Calculated properties

| Compound | System | Theory | Remark | Result |
|---|---|---|---|---|
| amorphous In-Ga-Zn oxide (In:Ga:Zn = 4:1:1) | O atom (neighbours In at 2.06 Å (which has 5 O), Zn at 2.13 Å (5 O), In at 2.15 Å (6 O), In at 2.29 Å (7 O)), defect-free, quenched sample 7 | LAK ΔSCF on r2SCAN geometries | not checked against measurements; a learned potential made the glass | O 1s core-level binding energy shift relative to the O average in the defect-free film -0.30 eV |
| Cl-terminated Si(100)-(2×1) (one Cl per dimer atom) | F atom (in F5Ta; bonded to Ta; F-Ta 1.83 Å) of reacted TaF5 (turned into ClF5Ta (with Cl from the slab, on Si)), coverage 0.85 per nm² | HSE06 ΔSCF on r2SCAN+rVV10 geometries | its lab check passed, but had no case like this; other products may be lower | F 1s core-level binding energy (CLBE, from the surface's pre-adsorption vacuum level, aligned to one measured peak) 691.91 eV |